{"formula": "amorphous Al2O3 surface bearing 7.2 OH groups per nm²", "case": "reaction C3H9Si* + H2 → C3H10Si + H* at a full inhibitor layer of hexamethyldisilazane (bound by SiMe3(NHSiMe3) + H* → SiC3H9* + SiC3H11N; 2.7 per nm²), 1.11 nm² supercell", "xc": "r2SCAN+rVV10", "remark": "one patch of a glass that a learned potential made; the slab has a lower form", "r(H–O) for the bond formed, product structure [angstrom]": 0.96}
{"formula": "Ag", "sg": "Fm-3m", "case": "free-standing 3.08 nm thick (111) film, 13 atomic layers, 300 K, current along [10-1]", "xc": "RPBE on rescaled r2SCAN geometries", "remark": "not checked against measurements", "width-normalised ballistic conductance for a chemical potential shift of -0.2 eV [G₀/nm]": 34.0, "width-normalised ballistic conductance for a chemical potential shift of -0.1 eV [G₀/nm]": 34.3, "width-normalised ballistic conductance for a chemical potential shift of +0.1 eV [G₀/nm]": 35.0, "width-normalised ballistic conductance for a chemical potential shift of +0.2 eV [G₀/nm]": 35.3}
{"formula": "gas-phase reaction GeCl2(NH2)2 → GeCl(NH2)2 + Cl", "xc": "r2SCAN-D4//PBE0-D3(BJ)", "bond dissociation enthalpy at 298 K [kJ/mol]": 391.3}
{"formula": "gaseous C2N2", "case": "name: cyanogen", "xc": "PBE0-D3(BJ)//ωB97X-D3(BJ)", "remark": "not checked against measurements", "anion vertical detachment energy [eV]": 0.93}
{"formula": "CHCHCHCH adsorbed on the Ru (0001) facet", "xc": "r2SCAN+rVV10//rev-vdW-DF2", "remark": "the same calculation in rev-vdW-DF2 missed its lab check", "energy of formation from CH4(g) and H2(g) [eV]": 3.04}
{"formula": "reaction Al(CH3)2* + CuI* → Al(CH3)2I* + Cu* on the Al-terminated θ-CuAl2(001) surface", "xc": "rev-vdW-DF2", "remark": "this method puts whole depositions too far uphill; the surface itself rearranges", "reaction energy E_rxn, non-interacting separate adsorbates [eV]": 0.00}
{"formula": "Si-I", "case": "pair made of a substitutional Se atom and a N interstitial, charge +1, atom: Si with 3 Si at 2.34 to 2.37 Å and 1 Se at 2.45 Å, 2.4 Å from the defect", "xc": "PBEsol ΔSCF on r2SCAN geometries", "remark": "such values missed their lab check; one k-point can split like atoms by about 0.3 eV; the frozen core may make Si's shifts 10 to 20% too large", "Si 2p binding energy shift with respect to the pristine bulk [eV]": 0.96}
{"formula": "VSi2", "sg": "P6_222", "case": "vanadium vacancy", "xc": "RPBE + transition-state theory with r2SCAN vibrations", "remark": "the same calculation in r2SCAN missed its lab check on diffusion in compounds; a lower path may exist; uses lower magnetic states in which it wasn't relaxed", "log10 Dd ∥ c (defect diffusivity in cm²/s, T = 300 °C)": -39.7}
{"formula": "NiAl", "sg": "Pm-3m", "case": "Al vacancy hopping, diffusion of a constituent element", "xc": "PBEsol on r2SCAN geometries", "remark": "not checked against measurements; an upper bound; activation energies built on it missed their lab check", "barrier to long-range 3D migration [eV]": 1.95}
{"formula": "the aqueous cleavage of the Si-N bond of Si(NH2)2-NH in the ring Si(NH2)2NH(SiH2NH)2 (a cluster model of silicon nitride) by HF with H3O⁺", "case": "3 further explicit waters, etchant at 1 mol/L, its parts already together, associative path", "xc": "LC-ωPBE-D3(BJ)/SMD//B3LYP-D4", "remark": "this method missed its lab check; the change with temperature is unreliable; probably overstates the barrier, as another protonated group would leave first; another path, with a much lower barrier, may be taken instead; ωB97M-V's Si-N barriers are far below those from measured etch rates", "decadic logarithm of the Eyring–Polanyi rate per bond in s⁻¹ at 80 °C with the pre-formed etchant complex at 1 mol dm⁻³": 8.7}
{"formula": "Mo2N", "sg": "I41/amd", "case": "Cu migration by the vacancy mechanism, on Mo's site, paired with a vacancy of Mo", "xc": "DFT-r2SCAN", "remark": "this method missed its lab check; the host's order may not be its lowest; the perfect host can distort, which makes this less sure; may not be converged with the cell's size", "diffusion activation energy at constant vacancy concentration [eV]": 2.90}
{"formula": "SiH3(NMe2) adsorbed on bare monoclinic HfO2(001)", "case": "coverage 0.95 per nm², reacted: split into SiC2H8N (on Hf and O) and H (on Hf), 1 Si-H bond opened", "xc": "RPBE-D3//r2SCAN+rVV10", "remark": "not checked against measurements; the surface is metastable, as it has a lower form; other products may be lower", "reaction energy for chemisorption from the gas, with reaction at the surface (negative = exothermic) [eV]": -2.22}
{"formula": "Mo-terminated A15 Mo3Al(001) / 8.2 Cl atoms per nm² / AlMo2-terminated A15 Mo3Al(001) junction", "case": "written bottom/top, parallel close-packed rows", "xc": "PBEsol + Landauer transport", "remark": "the same calculation in r2SCAN missed its lab check on sharp joins of pure metals; an idealized interface; a lower structure may exist", "area-specific resistance [fΩ m²]": 3.35, "mean reflection coefficient for electrons [%]": 65.1, "Landauer conductance per unit cross-sectional area [×10¹⁵ S/m²]": 0.1940}
{"formula": "unsupported (100) nanosheet comprising 6 cationic layers of orthorhombic Pca21-HfO2", "case": "polar axis c, 1×2 cell, bare, doped with 2 Y for Hf and 1 O vacancy per 51 Å² cell, dopants in the middle layers", "xc": "one-shot HSE06 on r2SCAN+rVV10 orbitals and geometries", "remark": "not checked against measurements; the doped film is only metastable", "E_sol (from bixbyite Y2O3, releasing m-HfO2) [eV per Y]": 0.703}
{"formula": "4H-SiC", "sg": "P6_3mc", "case": "pair made of B on the Si site and a C vacancy, C on h and Si on k, m = 0 μB at charge +1, m = 1 μB at charge 0, q = +1 in a metastable configuration", "xc": "DFT-HSE06", "remark": "such values missed their lab check", "Franck–Condon relaxation energy in charge state +1 after a vertical transition from charge state 0 [eV]": 0.50, "Huang–Rhys factor in charge state +1, starting from the geometry of charge state 0": 11, "effective vibrational quantum ħΩ at charge +1 along the generalized coordinate Q between charge states +1 and 0 [meV]": 40, "Franck–Condon relaxation energy in charge state 0 after a vertical transition from charge state +1 [eV]": 0.44, "Huang–Rhys factor in charge state 0, starting from the geometry of charge state +1": 9.7, "effective vibrational quantum ħΩ at charge 0 along the generalized coordinate Q between charge states +1 and 0 [meV]": 39}
{"formula": "single interstitial Hf atom in a-Ta2N", "case": "largest interstitial voids as initial sites, relaxed, arithmetic mean over sites", "xc": "DFT-r2SCAN", "remark": "this method missed its lab check; a learned potential made the glass; other atoms move most in some hops; the glass settled further at some sites; single hops understate the barrier to diffusion", "lowest barrier for a single hop [eV]": 2.46, "solution energy at the transition state of the lowest-barrier hop (bulk Hf reference) [eV]": 1.85}
{"formula": "ZnO (P63mc) with Al on 2.78% of the Zn sites (1.2×10²¹ cm⁻³)", "case": "periodic array of neutral dopants, at the undoped r2SCAN lattice, no spin-orbit coupling", "xc": "TASK on r2SCAN geometries", "remark": "not checked against measurements", "Fermi level referenced to the CBM in the charged, jellium-compensated undoped cell with as many conduction electrons [eV]": 1.150}
{"formula": "amorphous InGaZnO4", "case": "Zn atom (bonded to 5 O; 3.31 Å from the defect) at an O vacancy (charge +2; the missing O was bonded to 1 In, 1 Ga and 1 Zn; nearest metals Zn at 2.0 Å, Ga at 2.3 Å, In at 2.5 Å, Ga at 3.1 Å and Ga at 3.3 Å)", "xc": "LAK on r2SCAN geometries", "remark": "such values missed their lab check; a learned potential made the glass", "QCC C_Q for Zn-67 [MHz]": -22.0}
{"formula": "amorphous TiO2 with 4.1 OH per nm²", "case": "MoO2Cl2 adsorbed on a full inhibitor layer of trimethoxy(propyl)silane (bound by Si(nPr)(OMe)3 + H* → SiC5H13O2* + CH4O; 2.0 per nm²), 1.46 nm² cell", "xc": "transition-state theory on optB88-vdW//r2SCAN+rVV10", "remark": "not checked against measurements; one patch of a glass that a learned potential made; with estimated vibrations", "molecular desorption activation energy from the local Arrhenius slope at 400 °C [eV]": 1.41, "decadic logarithm of the molecular desorption rate constant in s⁻¹ at 250 °C": 4.3, "decadic logarithm of the molecular desorption rate constant in s⁻¹ at 400 °C": 7.3, "decadic logarithm of the molecular desorption rate constant in s⁻¹ at 550 °C": 9.2}
{"formula": "InP", "sg": "F-43m", "case": "In-site Si at the 90° P-core Shockley partial, Burgers vector 1/6⟨112⟩, line along ⟨110⟩, glide plane (111), core structure: glide set, with the double-period reconstruction, one defect per 16.7 Å of line", "xc": "dielectric-dependent r2SCAN hybrid on r2SCAN geometries", "remark": "the same calculation in r2SCAN missed its lab check in Si; includes the potential of a charged line, which depends on the cell", "dislocation binding energy of the defect with charge +1, positive if attractive [eV]": 0.27}
{"formula": "surface reaction BH2Br_ads → BHBr_ads + H_ads on single-crystal Mo(321)", "xc": "rev-vdW-DF2", "remark": "this method missed its lab check", "activation barrier relative to the adsorbed reactant [eV]": 0.61, "apparent activation energy relative to the gas-phase reactant [eV]": -2.35}
{"formula": "amorphous oxide with a metal composition of In:Ga:Zn = 2:3:1", "case": "Ga atom (neighbours O at 1.81 and 1.89 Å; H at 1.58 and 1.62 Å; nearest metal Ga at 3.03 Å; 1.58 Å from the defect) at an O vacancy holding two H (charge 0; as two H on metals; the missing O was bonded to 2 In, 1 Ga and 1 Zn; nearest metals In at 1.8 Å, Ga at 2.1 Å, Zn at 2.4 Å, In at 2.4 Å and In at 3.4 Å)", "xc": "HSE06 ΔSCF on r2SCAN geometries", "remark": "not checked against measurements; a learned potential made the glass", "Ga 2p XPS binding energy shift vs. the mean over Ga atoms in the defect-free film [eV]": -0.12}
{"formula": "gaseous Mo(CO)2", "case": "name: dicarbonylmolybdenum", "xc": "PBE0-D3(BJ)//ωB97X-D3(BJ)", "remark": "the singlet is spin-contaminated, so the true gap may differ much; a ground state's spin is unsure", "S–T gap E_singlet − E_triplet (without ZPVE) [eV]": 0.16}
{"formula": "polar orthorhombic (Pca21) ZrO2 with Ti on 3.12% of the cation sites", "case": "stress-free, one quasi-random Zr31TiO64 cell, uniform polarization reversal through the tetragonal structure", "xc": "DFT (LDA)", "remark": "the same calculation in r2SCAN+rVV10 missed its lab check; real films switch at far lower fields", "ideal coercive field from the steepest point of the switching energy profile, forward [MV/cm]": 10.6, "homogeneous-switching coercive field from the path's steepest slope, backward [MV/cm]": 10.5}
{"formula": "aqueous conversion of [Co(H2PO4)(H2O)5]²⁺ (octahedral, singlet, ligand bound by 1 phosphoryl O, protonated at phosphoryl O ×2) to [Co(H3PO4)(OH)(H2O)4]²⁺ (octahedral, quintet, ligand bound by 1 phosphoryl O, protonated at phosphoryl O ×3)", "case": "balanced by liquid water; ligand, in any protonation state: phosphate", "xc": "ωB97M-V/SMD//B3LYP-D4 with no outer waters", "remark": "not checked against measurements", "standard free energy change ΔG° at 25 °C [kJ/mol]": 39.4}
{"formula": "Σ33(441)[1-10] symmetric tilt GB in bcc W", "xc": "DFT-PBEsol", "remark": "not checked against measurements", "W_sep [J m⁻²]": 5.15}
{"formula": "gas-phase reaction Al(CH3)ClF → AlCl + CH3F", "xc": "transition-state theory on r2SCAN-D4//PBE0-D3(BJ) with Lindemann falloff", "remark": "the same calculation in ωB97M-V missed its lab check on main-group rates; the program warned about an electronic state", "base-10 logarithm of the reaction rate constant in s⁻¹ at 300 °C in N2 at 100 Pa": -25.3}
{"formula": "a-SrTiO3", "case": "reaction Sr-O + H2O → Sr-OH + H-O of one molecule with one Sr-O bond, for cleavage of one typical Sr–O bond of length 2.65 Å, Sr center bound to 7 O, departing O bound to 1 Ti and 3 Sr, angles at O of 101°, 116° and 125° to the bond", "xc": "PBE0-D3(BJ) on r2SCAN+rVV10 geometries", "remark": "barely checked against measurements; a learned potential made the glass; other bonds change too; probably about 0.2 eV too low, to judge by coupled cluster on molecules; the search is unsure in glasses with a metal; next to no barrier is left with zero-point energy; a higher saddle may lie on the way", "activation energy Ea from the lowest-energy pre-reaction state at the bond [eV]": 0.03}
{"formula": "O_i near the a-HfO2/a-InGaZn4O7 interface", "case": "3.3 Å into the amorphous InGaZn4O7 from interface 1, bonded to 1 O + 2 Zn at charge 0, bonded to 1 Hf + 3 Zn at charge -2", "xc": "HISS", "remark": "one site in one model; includes a wider rearrangement of the stack; the defect moves or rebonds away from this site; not converged with the cell's size; its depth differs with its charge; the same calculation in HSE06 missed its lab check", "thermodynamic transition level ε(0/-2) relative to the valence band maximum of amorphous InGaZn4O7 [eV]": 1.98}
{"formula": "GaAs", "sg": "F-43m", "case": "As substituting for Ga at the Ga core of a 30° Shockley partial, Burgers vector 1/6⟨112⟩, line along ⟨110⟩, glide plane (111), core structure: glide set, with its core atoms paired along the line, one defect per 16.0 Å of line", "xc": "DFT-r2SCAN", "remark": "this method missed its lab check in Si; includes the potential of a charged line, which depends on the cell", "binding energy to the dislocation (positive = attractive) at a Fermi level 0.18 eV above the VBM [eV]": 1.64, "binding energy to the dislocation (positive = attractive) at a Fermi level 0.88 eV above the VBM [eV]": 1.00}
{"formula": "tetragonal rutile SnO2", "case": "pair made of a Sn vacancy and a H interstitial, q = -3", "xc": "DFT-r2SCAN", "remark": "such values missed their lab check", "initial-state O 1s core-level binding-energy shift relative to the perfect crystal, averaged over 2 atoms 3.5 Å from the defect center [eV]": -0.94}
{"formula": "amorphous oxide with a metal composition of In:Ga:Zn = 5:1:6", "case": "O atom (bonded to 2 In and 2 Zn at 1.96 to 2.21 Å), sample 1, generated by quenching, no defect introduced", "xc": "LAK on r2SCAN geometries", "remark": "such values missed their lab check; a learned potential made the glass", "¹⁷O quadrupolar coupling constant C_Q [MHz]": -1.76}